Computed values

Sn2Se3Te, free-standing 2D crystal by rSCAN -> calculated band gap 0.15 eV